According to DFT (PBE), RuAsBr in P-6m2 has an electronic DOS in a window of about ±0.2 eV centered on the Fermi energy of 1.467 states/eV per atom and a max. atomic spin moment ms of 0.000 μB.
At the DFT-LDA level, ordered LiTa0.5Nb0.5O3 in R-3 (+3.6% (0001) biaxial strain) shows an elastic strain energy of 20.27 meV/atom and an average in-plane stress (tensile positive) of 8.470 GPa.
According to DFT (PBE), Al2NP in P-6m2 has an average electron effective mass of 0.13 m_e.
According to vdW-DF, AgAu in Pm-3m has an average volume per atom of 19 Å^3/atom.